According to LAK on r²SCAN geometries, an O atom (of a hydroxyl; neighbours Ga at 2.05 Å (which has 6 O), Ga at 2.12 Å (5 O), In at 2.25 Å (5 O); H at 0.972 Å; 0.97 Å from the defect) at an O vacancy holding two H (charge +2; as one H on metal and a hydroxyl; the missing O was bonded to 2 In and 2 Ga; nearest metals Ga at 1.9 Å, Ga at 2.4 Å, In at 2.5 Å, In at 3.0 Å and In at 3.4 Å) in amorphous multicomponent oxide with In, Ga and Zn cations in a mole ratio of 2:3:1 (remark: such values missed their lab check; a learned potential made the glass) has a C_Q (e²qQ/h) of ¹⁷O of -5.59 MHz and a quadrupolar asymmetry of 0.50. At the HSE06 on r²SCAN geometries level, an O atom (bonded to 3 In and 1 Zn at 2.02 to 2.29 Å) in amorphous In-Zn-O with In:Zn = 5:1 (defect-free, melt-quenched sample 4) (remark: such values missed their lab check; a learned potential made the glass) shows a C_Q (e²qQ/h) of ¹⁷O of 0.92 MHz. According to HSE06 on r²SCAN geometries, an O atom (bonded to 3 In and 1 Zn at 1.98 to 2.28 Å) in amorphous multicomponent oxide with In, Ga and Zn cations in a mole ratio of 5:1:3 (defect-free, melt-quenched sample 5) (remark: such values missed their lab check; a learned potential made the glass) has a C_Q (e²qQ/h) of ¹⁷O of -1.23 MHz. At the r2SCAN level, an O atom (bonded to 1 In and 2 Ga; 3.42 Å from the defect) at interstitial H (charge -1; as a hydroxyl; nearest metals Zn at 2.4 Å, Ga at 2.4 Å, Ga at 2.4 Å, Ga at 2.5 Å and Ga at 2.7 Å) in amorphous multicomponent oxide with In, Ga and Zn cations in a mole ratio of 1:4:1 (remark: such values missed their lab check; a learned potential made the glass; metals trap two of the electrons, and in HSE06 such forms are almost never as stable as charge +1; includes a lasting rearrangement of the glass) shows a C_Q (e²qQ/h) of ¹⁷O of 4.47 MHz and a quadrupolar asymmetry of 0.32. At the LAK on r²SCAN geometries level, an O atom (bonded to 4 In; 2.84 Å from the defect) at an O vacancy (charge +2; the missing O was bonded to 3 In; nearest metals In at 2.4 Å, In at 2.5 Å, Zn at 2.8 Å, In at 3.2 Å and In at 3.4 Å) in amorphous In-Zn-O with In:Zn = 2:1 (remark: such values missed their lab check; a learned potential made the glass) shows a C_Q (e²qQ/h) of ¹⁷O of 3.24 MHz. According to r2SCAN, an O atom (bonded to 2 Ga and 1 Zn; 3.07 Å from the defect) (the lower in coupling of 2 such) at an O vacancy (charge +2; the missing O was bonded to 2 Ga and 1 Zn; nearest metals Ga at 2.3 Å, Zn at 2.3 Å, Ga at 2.4 Å, Ga at 3.1 Å and Ga at 3.4 Å) in amorphous Ga-Zn-O with Ga:Zn = 2:1 (remark: such values missed their lab check; a learned potential made the glass) has a C_Q (e²qQ/h) of ¹⁷O of 4.35 MHz and a quadrupolar asymmetry of 0.62. At the LAK on r²SCAN geometries level, an O atom (bonded to 2 In and 1 Ga; 3.29 Å from the defect) at interstitial H (charge -1; as H on metal; nearest metals Ga at 1.7 Å, In at 2.1 Å, Zn at 3.5 Å, Ga at 3.6 Å and Ga at 3.8 Å) in amorphous multicomponent oxide with In, Ga and Zn cations in a mole ratio of 1:2:1 (remark: such values missed their lab check; a learned potential made the glass; usually not the lowest form at this charge; includes a lasting rearrangement of the glass) shows a C_Q (e²qQ/h) of ¹⁷O of 4.74 MHz. At the r2SCAN level, an O atom (bonded to 2 In and 1 Ga; 2.94 Å from the defect) at an O vacancy (charge +2; the missing O was bonded to 2 In and 1 Ga; nearest metals Ga at 2.0 Å, In at 2.0 Å, In at 2.5 Å, In at 3.4 Å and In at 3.4 Å) in amorphous In-Ga-O with In:Ga = 2:1 (remark: such values missed their lab check; a learned potential made the glass) shows a C_Q (e²qQ/h) of ¹⁷O of 4.95 MHz and a quadrupolar asymmetry of 0.61. At the HSE06 on r²SCAN geometries level, an O atom (bonded to 2 In and 1 Zn; to 3 In and 1 Zn without the defect; 3.59 Å from the defect) at interstitial H (charge -1; as a hydroxyl; nearest metals In at 2.5 Å, In at 2.6 Å, In at 2.7 Å, In at 2.7 Å and In at 3.0 Å) in amorphous multicomponent oxide with In, Ga and Zn cations in a mole ratio of 10:1:1 (remark: such values missed their lab check; a learned potential made the glass; it may ionize in a larger cell; metals trap two of the electrons, and in HSE06 such forms are almost never as stable as charge +1; includes a lasting rearrangement of the glass) shows a C_Q (e²qQ/h) of ¹⁷O of 1.80 MHz. According to LAK on r²SCAN geometries, an O atom (bonded to 1 In, 1 Ga and 1 Zn; 2.77 Å from the defect) at an O vacancy with one H 3.2 Å away (charge -1; as H on metal; the missing O was bonded to 3 In and 1 Ga; the metals nearest to the vacant site are Zn at 1.4 Å, In at 1.8 Å, In at 2.3 Å, Ga at 3.0 Å and Ga at 3.5 Å) in low-density non-crystalline InGaZnO4 (mass density 5.53 g/cm³) (remark: such values missed their lab check; a learned potential made the glass; metals trap two of the electrons, and in HSE06 such forms are almost never as stable as charge +1; includes a lasting rearrangement of the glass; the sign means little, as η is near 1) has a C_Q (e²qQ/h) of ¹⁷O of -4.87 MHz. At the r2SCAN level, an O atom (neighbours Ga at 1.86 Å (which has 3 O), Ga at 1.91 Å (4 O), Zn at 1.98 Å (4 O); 2.84 Å from the defect) at an O vacancy holding one H (charge -1; as H on metal; the missing O was bonded to 1 Ga and 3 Zn; nearest metals Ga at 1.8 Å, Zn at 2.6 Å, Zn at 2.6 Å, Zn at 2.7 Å and Ga at 2.8 Å) in amorphous Ga-Zn-O with Ga:Zn = 1:1 (remark: such values missed their lab check; a learned potential made the glass; metals trap two of the electrons; includes a lasting rearrangement of the glass) shows a C_Q (e²qQ/h) of ¹⁷O of 5.77 MHz and a quadrupolar asymmetry of 0.44. At the LAK on r²SCAN geometries level, an O atom (bonded to 3 Ga; 2.45 Å from the defect) at an O vacancy with two H 4.2 and 7.2 Å away (charge +2; as one H on metal and a hydroxyl; the missing O was bonded to 3 Ga; the metals nearest to the vacant site are Ga at 1.9 Å, Ga at 2.2 Å, Ga at 2.3 Å, Ga at 3.0 Å and Ga at 3.0 Å) in amorphous In-Ga oxide (In:Ga = 1:5) (remark: such values missed their lab check; a learned potential made the glass) shows a C_Q (e²qQ/h) of ¹⁷O of 4.34 MHz.